Simulation summary

compound & symmetry & method & ratio of absorption cross-section to particle volume for a small sphere suspended in water at wavelengths of 400 to 700 nm [μm²/μm³] & ratio of absorption cross-section to particle volume for a small sphere suspended in water at wavelengths of 700 to 1350 nm [μm²/μm³] \\
\hline
Zr$_5$NiAs$_3$ & No. 193 & r2SCAN & 15 & 5.3 \\
Mg$_3$Rh$_2$PtIn$_3$ & No. 189 & r2SCAN & 20 & 5.5 \\